Formula & Space group & Case & Method & Remark & Magnetic moment [Bohr magnetons per atom] \\
\hline
monoclinic NaCo5O3F5 & Cm & +1.5% uniaxial strain along [010] & PBE & not the ground state & 1.07 \\